Task: estimate the r²SCAN+rVV10 result for Ga4CuAg in #123.
Answer: average DOS within approximately ±0.4 eV of the Fermi level 0.279 states/eV per atom

Q: What does HSE06 hybrid DFT give for Ga2Ir4ScMg in #123?
A: The bulk modulus B is 214 GPa.

Q: What does HISS+SOC give for a (110) slab of Mo2VNb in #225 (8.8 Å thick) (remark: doubtful: it includes the strain energy of another functional's geometry)?
A: The specific surface energy is 3.02 J/m2.

Task: estimate the AM05 result for a (100) slab of Ag2La2O5 in #12 (12.3 Å thick) (remark: doubtful).
Answer: vacuum work function 4.83 eV